MACE-MPA-0 (machine-learned potential) predicts that TiFeO3 in R3c (+1% biaxial strain in the (0001) plane, other dimensions held) has a strain-induced change in total energy of 2.482 meV/atom and a ⟨σ$_{∥}$⟩ (tension positive) of 3.573 GPa.
DFT (PBEsol) gives CdTi2SnO6 in R3 (+3.6% shear strain between [0001] and [11-20]) a strain-induced change in total energy of 1.593 meV/atom and a tangential stress of 1.127 GPa.
DFT (PBE) predicts that alpha-NaOH in Cmcm (-4.5% uniaxial strain along [010], other dimensions held) has a strain-induced change in total energy of 2.369 meV/atom and a σ (uniaxial, tension positive) of -1.236 GPa.
CHGNet 0.3.0+D3(BJ) (machine-learned potential) gives strontium nitride chloride (Sr$_{2}$NCl) in R-3m (+1% biaxial strain parallel to (0001)) a strain-induced change in total energy of 1.235 meV/atom and a ⟨σ$_{∥}$⟩ (tension positive) of 0.828 GPa.